First-principles data

Q: What does r2SCAN meta-GGA give for neutral Ga_Ba in BaAu₃Ga₂ [P6/mmm, #191] (supercell size: 36 atoms)?
A: The average outward displacement of the defect's nearest neighbors is 0.025 angstrom and the displacement d_max of the most displaced host atom is 0.440 angstrom.

Task: estimate the r2SCAN meta-GGA result for neutral Vac_Ti (site 2 of 2) in Ti₃CrC₄ [R3̄m, #166] (supercell size: 32 atoms).
Answer: average outward displacement of the defect's nearest neighbors 0.066 angstrom and displacement d_max of the most displaced host atom 0.068 angstrom